Calculated properties

rVV10 run on HfPt3Se5Te3 (space group No. 156) finished: near-Fermi-level density of states (DOS, window half-width ≈ 0.4 eV) = 0.344 states/eV per atom
AM05 run on Nb3MoN4 (space group No. 187), neutral molybdenum-on-niobium antisite defect (site 2 of 2), calculated in a cell of 32 atoms finished: near-Fermi-level density of states (DOS, window half-width ≈ 0.4 eV) = 0.390 states/eV per atom
r²SCAN run on HfTi3Mn3Ir (space group No. 47) (remark: doubtful) finished: near-Fermi-level density of states (DOS, window half-width ≈ 0.4 eV) = 0.675 states/eV per atom, spin polarization near EF = -69.04 %, Voigt–Reuss–Hill shear modulus = 77.47 GPa, E_VRH = 199.2 GPa, largest on-site spin moment = 1.447 μB, mixing energy relative to Hf4Mn3Ir and Ti4Mn3Ir in the Pmmm structure = 24.88 meV/atom
PBEsol run on YbRh6P4 (space group No. 143), sulfur replacing phosphorus (9-fold site), 1-in-12 replacement finished: near-Fermi-level density of states (DOS, window half-width ≈ 0.4 eV) = 1.706 states/eV per atom
PBEsol run on Sc3Zn2Ga (space group No. 164), neutral missing zinc atom, calculated in a cell of 36 atoms finished: near-Fermi-level density of states (DOS, window half-width ≈ 0.4 eV) = 0.796 states/eV per atom
r²SCAN run on FeNi6Ga (space group No. 123), neutral missing nickel atom (next to 4 Ga and 8 Ni), calculated in a cell of 32 atoms finished: near-Fermi-level density of states (DOS, window half-width ≈ 0.4 eV) = 0.575 states/eV per atom, spin polarization near EF = -44.66 %, total spin moment ms of the cell = 24.92 μB, largest on-site spin moment = 3.204 μB
LDA (VWN) run on L12 CrNi3, molybdenum replacing chromium, 1-in-8 replacement finished: near-Fermi-level density of states (DOS, window half-width ≈ 0.4 eV) = 1.182 states/eV per atom, spin polarization near EF = 64.82 %, total spin moment ms of the cell = 16.86 μB, largest on-site spin moment = 2.108 μB
HSE12 run on Al (space group No. 139), substitutional iridium, 6.25% Ir doping finished: near-Fermi-level density of states (DOS, window half-width ≈ 0.4 eV) = 0.321 states/eV per atom
HSE06 run on MgZr5ScSn (space group No. 38) finished: near-Fermi-level density of states (DOS, window half-width ≈ 0.4 eV) = 0.778 states/eV per atom, mixing energy relative to MgZr6Sn and MgSc6Sn in the P-6m2 structure = 20.88 meV/atom
HSE06+D3(BJ) run on ordered PtSe1.5Te0.5 (space group No. 6) finished: near-Fermi-level density of states (DOS, window half-width ≈ 0.4 eV) = 0.212 states/eV per atom
r²SCAN+D3(BJ)-ATM run on Zr2Cu2Ga3 (space group No. 11), neutral missing gallium atom (3-fold site), calculated in a cell of 28 atoms finished: near-Fermi-level density of states (DOS, window half-width ≈ 0.4 eV) = 0.453 states/eV per atom
rev-vdW-DF2 run on Rh2PtSn (space group No. 123) finished: near-Fermi-level density of states (DOS, window half-width ≈ 0.4 eV) = 0.854 states/eV per atom
r²SCAN+SOC run on alpha-MoB2 (space group P6/mmm), Lu substituting for Mo, 5.56% Lu finished: near-Fermi-level density of states (DOS, window half-width ≈ 0.4 eV) = 0.458 states/eV per atom
PBEsol run on NbCoP (space group No. 157), neutral missing cobalt atom, calculated in a cell of 27 atoms finished: near-Fermi-level density of states (DOS, window half-width ≈ 0.4 eV) = 0.799 states/eV per atom
LDA run on Ca2HfBiO6 (space group No. 12) (remark: doubtful: the average over energy may be far from the value at the Fermi level itself, and can even change the other way) finished: near-Fermi-level density of states (DOS, window half-width ≈ 0.4 eV) = 0.215 states/eV per atom
HSE06 run on ZrTi3V2Si6 (space group Pm), neutral Zr-on-V antisite (next to 8 Si, 2 Ti and 2 V), 24-atom cell finished: near-Fermi-level density of states (DOS, window half-width ≈ 0.4 eV) = 0.455 states/eV per atom
HISS run on Cs2ZnF5 (space group No. 123) (remark: doubtful: the average over energy may be far from the value at the Fermi level itself, and can even change the other way) finished: near-Fermi-level density of states (DOS, window half-width ≈ 0.4 eV) = 0.379 states/eV per atom
LDA run on HfZr3TiN5 (space group No. 107), sulfur replacing nitrogen (next to 4 Hf and 2 Zr), 1-in-25 replacement finished: near-Fermi-level density of states (DOS, window half-width ≈ 0.4 eV) = 0.380 states/eV per atom
PBEsol run on IrAl3 (space group P63/mmc), Hf substituting for Ir, 25% Hf finished: near-Fermi-level density of states (DOS, window half-width ≈ 0.4 eV) = 0.295 states/eV per atom
MS-B86bl run on Dy2AuAl6Si4 (space group No. 166) (remark: not the ground state) finished: near-Fermi-level density of states (DOS, window half-width ≈ 0.4 eV) = 0.586 states/eV per atom, spin polarization near EF = -65.04 %, largest on-site spin moment = 4.450 μB
r²SCAN run on LaZrTaN3 (space group No. 11) finished: near-Fermi-level density of states (DOS, window half-width ≈ 0.4 eV) = 0.303 states/eV per atom
TM run on CsCl-type IrAl, lead replacing aluminum, 6.25% Pb doping finished: near-Fermi-level density of states (DOS, window half-width ≈ 0.4 eV) = 0.505 states/eV per atom
PBEsol run on Hf2TaAu (space group No. 123), molybdenum replacing tantalum, 1-in-8 replacement finished: near-Fermi-level density of states (DOS, window half-width ≈ 0.4 eV) = 0.929 states/eV per atom
r²SCAN-L run on Cu3AlTe4 (space group No. 215), gallium replacing aluminum, 1-in-4 replacement finished: near-Fermi-level density of states (DOS, window half-width ≈ 0.4 eV) = 0.524 states/eV per atom
vdW-DF3-opt1 run on MoN (space group P63/mmc), Zn substituting for Mo (site 1 of 2), 1 in 16 finished: near-Fermi-level density of states (DOS, window half-width ≈ 0.4 eV) = 0.379 states/eV per atom
r²SCAN run on Ti2AgAl3 (space group No. 156), neutral aluminum-on-silver antisite defect, calculated in a cell of 24 atoms finished: near-Fermi-level density of states (DOS, window half-width ≈ 0.4 eV) = 0.627 states/eV per atom
OFR2 run on Zr5Sn3S (space group P63/mcm), neutral Sn vacancy, 36-atom cell finished: near-Fermi-level density of states (DOS, window half-width ≈ 0.4 eV) = 0.593 states/eV per atom
HSE06 run on pyrite-type RuO2, selenium replacing ruthenium, 25% Se doping finished: near-Fermi-level density of states (DOS, window half-width ≈ 0.4 eV) = 0.227 states/eV per atom
HISS run on Sc5ZrRu6 (space group No. 71) finished: near-Fermi-level density of states (DOS, window half-width ≈ 0.4 eV) = 0.457 states/eV per atom
r²SCAN run on V11Ru (space group No. 71) finished: near-Fermi-level density of states (DOS, window half-width ≈ 0.4 eV) = 1.296 states/eV per atom
r²SCAN run on BaIrO3 (space group No. 15), potassium replacing barium (10-fold site), 1-in-6 replacement finished: near-Fermi-level density of states (DOS, window half-width ≈ 0.4 eV) = 0.618 states/eV per atom
HSE06 run on Co6Hf2ZrSi6 (space group No. 12) finished: near-Fermi-level density of states (DOS, window half-width ≈ 0.4 eV) = 0.291 states/eV per atom